Within BEEF-vdW, monoclinic OSSe6Si4 in Cm (remark: doubtful: it includes the strain energy of another functional's geometry) is found to have an E_f of -0.69 eV atom⁻¹. Ti3Te in Pm-3n was studied in PBEsol, where its DOS within ~0.4 eV of E_F equals 1.348 states/eV per atom. Within r²SCAN, a (100) slab of C2Nb2Zr (~10 Å thick, indexed on the ordered crystal's axes) is found to have a WF of 3.39 eV. V substituting for Zn in wurtzite ZnS in P63mc (1 in 24) was studied in LDA (remark: doubtful: it includes the strain energy of another functional's geometry), where its energy of substitution equals 1.67 eV. orthorhombic BaLaNO in Pca21 was studied in HISS, where its computed band-gap energy equals 2.40 eV. Within LDA, orthorhombic GaSi3Y3 in Imm2 is found to have a DOS within ~0.4 eV of E_F of 0.464 states/eV per atom. The neutral As vacancy (V_As) (site 4 of 5) in monoclinic As5B6Sb in Pm (48-atom cell, chemical potentials of the pure elements) was studied in LDA (remark: doubtful: it includes the strain energy of another functional's geometry), where its E_f equals 5.99 eV. tetragonal Ca2MnPd9 in P4/mmm was studied in PBEsol+DMFT, where its largest screened d-shell local moment in the paramagnetic phase equals 4.128 Bohr magnetons and its maximum instantaneous local moment of a d shell equals 4.201 Bohr magnetons. A Pb-on-Y substitution (Pb_Y) in cubic CaO4Y2 in Fd-3m (sublattice concentration 1/16) was studied in BEEF-vdW, where its computed largest energy gap near the Fermi level equals 2.630 eV and its computed E_gap (HOMO-LUMO) equals 0.224 eV. Within HSE06, the (110) facet of cubic CuMg2Ni in Fm-3m (slab thickness = 8.7 Å) is found to have a WF of 3.78 eV. monoclinic C4GeSi4Sn in Cm was studied in r²SCAN, where its DOS within ~0.4 eV of E_F equals 0.096 states/eV per atom. The neutral Sr vacancy (V_Sr) in tetragonal AgCaSr in I4mm (27-atom supercell) was studied in r²SCAN, where its DOS within ~0.4 eV of E_F equals 0.834 states/eV per atom. monoclinic Br2Cl4K2Mo in C2/m was studied in optPBE-vdW (remark: doubtful: it includes the strain energy of another functional's geometry), where its E_f equals -1.56 eV atom⁻¹. Sb substituting for Se (site 2 of 2) in Pb8SSe6Te in Cmmm (1 in 12) was studied in DD-r2SCANH, where its computed largest energy gap near the Fermi level equals 0.373 eV and its computed E_gap (HOMO-LUMO) equals 0.000 eV. The (110) facet of tetragonal CdHgTe2 in I-42d (slab thickness = 9.2 Å) was studied in Stillinger-Weber (force field), where its surface energy equals 0.51 J/m2. Within r2SCAN+SOC, A15 SnV3 is found to have a DOS within ~0.4 eV of E_F of 1.260 states/eV per atom.